Simulation summary

Within r2SCAN, the scandium palladium silicide ScPdSi in P6$_3$/mmc is found to have a formation energy from the elements of -0.94 eV atom⁻¹. Within HSE06, TiAgAl2 in P-6m2 (remark: doubtful: it includes the strain energy of another functional's geometry) is found to have a formation energy from the elements of -0.23 eV atom⁻¹. Mg3Ti3In2 in Amm2 was studied in PBEsol, where its formation energy from the elements equals -0.06 eV atom⁻¹. the barium silver iodide BaAgI$_3$ in C2/m was studied in PET-OMat-S (machine-learned potential), where its formation energy from the elements equals -1.28 eV atom⁻¹. Within PET-OMat-S (machine-learned potential), Nb$_6$Cu$_3$Ag intermetallic in Amm2 is found to have a formation energy from the elements of 0.08 eV atom⁻¹. Within HSE06, Mg$_4$ZnGa intermetallic in I422 is found to have a formation energy from the elements of -0.09 eV atom⁻¹. Within PBEsol, Ta$_6$AgPd$_3$ intermetallic in Amm2 is found to have a formation energy from the elements of -0.20 eV atom⁻¹. Within r2SCAN+SOC, Ag1 Cu1 La2 Pt4 Zn4 in P2/m is found to have a formation energy from the elements of -0.69 eV atom⁻¹. CaMg2In2N4 in Cm was studied in r2SCAN+D3(BJ) (remark: doubtful: it includes the strain energy of another functional's geometry), where its formation energy from the elements equals -0.59 eV atom⁻¹. In2 S1 Se1 Te1 in Cm was studied in PBEsol, where its formation energy from the elements equals -0.40 eV atom⁻¹. Within optPBE-vdW, CuNiGe4 in R-3m is found to have a formation energy from the elements of 0.02 eV atom⁻¹. Within PET-OMat-S (machine-learned potential), Rb2 S2 Te1 in Cmc2$_1$ is found to have a formation energy from the elements of -0.81 eV atom⁻¹. Within MS2, Al5 As2 N2 P1 in R3m (remark: doubtful: it includes the strain energy of another functional's geometry) is found to have a formation energy from the elements of -0.60 eV atom⁻¹. the strontium iridium aluminum silicide Sr$_2$Ir$_2$AlSi in P4mm was studied in SCAN, where its formation energy from the elements equals -0.75 eV atom⁻¹. Ca1 Lu1 S1 Se1 in R3m was studied in HSE06, where its formation energy from the elements equals -2.05 eV atom⁻¹. Within PET-OMAD-S (machine-learned potential), Ga2Al2BSb5 in R3m is found to have a formation energy from the elements of 0.08 eV atom⁻¹. Within HSE06, S5 Se3 Sn3 Zr1 in R3m is found to have a formation energy from the elements of -0.67 eV atom⁻¹. the hafnium zirconium titanium nitride Hf$_2$ZrTi$_3$N$_6$ in C2/m was studied in SCAN+rVV10, where its formation energy from the elements equals -2.01 eV atom⁻¹. Within r2SCAN+rVV10, Ba2 Se3 Sr4 Te3 in C2/m is found to have a formation energy from the elements of -2.20 eV atom⁻¹. Within LDA, LaRhH6 in R-3m is found to have a formation energy from the elements of -0.62 eV atom⁻¹. Ag1 Cu1 Si1 Te4 Zn1 in I$\bar{4}$ was studied in SOGGA, where its formation energy from the elements equals -0.08 eV atom⁻¹. Ag1 F6 Te1 in Fm$\bar{3}$m was studied in HSE06, where its formation energy from the elements equals -1.77 eV atom⁻¹. N1 Si3 in P6$_3$22 was studied in MACE-MPA-0 (machine-learned potential), where its formation energy from the elements equals 0.48 eV atom⁻¹. AgCu2PS4 in I-42m was studied in PET-OMat-S+D3(BJ) (machine-learned potential), where its formation energy from the elements equals -0.32 eV atom⁻¹.